Simulation summary

Within r2SCAN meta-GGA, phosphorus on Ru sites in the RuAl(110) / N-terminated TiN(111) coincidence interface (one impurity atom per 1.64 nm², near-coincidence match of 13:21 surface cells, in-plane rotation 11.3°, misfit accommodated by straining TiN 1.7% and -1.2%) (remark: not checked against measurements; an idealized interface, with no sites tried inside the TiN; the host has moments that may be an artifact) is found to have a free-surface segregation energy (substitutional, bulk RuAl reference, solute on the RuAl fracture face, negative = binding) of -1.97 eV.